First-principles data

When CoRuTiP$_2$ [I-4m2] is calculated with DFT-PBEsol, the volume is 12.8 Å³/atom.
When ZrVNiSi3 [Amm2] is calculated with hybrid DFT (HSE06), the formation energy is -0.51 eV/atom.
When In₆GaAlAs₈ [R3m, No. 160] (fixed In₆GaAlP₈ cell) is calculated with DFT (r2SCAN), the computed smallest direct gap is 0.581 eV.
We ran DFT (r2SCAN) on In$_2$EuO$_4$I [P4/mmm] and found that its formation energy is -1.86 eV/atom.